PBEsol gives a neutral N vacancy (site 1 of 3) in Zr6CN3 [R3] (30-atom cell) a DOS near EF (about ±0.4 eV) of 0.588 states/eV per atom.
RPBE gives Si-site Co (next to 4 Sn) in Si₃GeSn₂ [Imm2] (1 in 15) (remark: doubtful: the moment doesn't fit the electron count, so bands are partly filled on this k-mesh) a calculated highest occupied to lowest unoccupied eigenvalue gap of 0.000 eV.